Calculated properties

ωB97M-V/SMD//B3LYP-D4 predicts that the aqueous cleavage of the Si-N bond of Si(NHSiH3)2F-NHSiH3 (a cluster model of silicon nitride) by water (helped by H2PO4⁻) (3 further explicit waters, etchant at 1 mol/L, associative path) (remark: this method missed its lab check) has an electronic energy of INT3 (adduct) relative to the separated reactants of -66.5 kJ/mol, an IM4 adduct electronic energy relative to the sum of the isolated reactant energies of -66.6 kJ/mol, an electronic energy of the fourth saddle point (Si–N dissociation step) relative to the separated-reactant asymptote of -48.5 kJ/mol and an electronic energy of the exit-channel complex relative to the separated-reactant asymptote of -57.8 kJ/mol.